First-principles data

[r2SCAN+rVV10] rhombohedral La6PdI8 (R-3): net spin moment = 0.00 Bohr magnetons per atom
[r2SCAN+rVV10] Al4O2(BO4)(BO3) (Cmc21): net spin moment = 0.00 Bohr magnetons per atom
[r2SCAN+rVV10] rhombohedral Li2Ca2MgSn2Te6 (R3m): net spin moment = 0.00 Bohr magnetons per atom
[r²SCAN] rhombohedral Mg3TeO6 (magnesium orthotellurate) (R-3): net spin moment = 0.00 Bohr magnetons per atom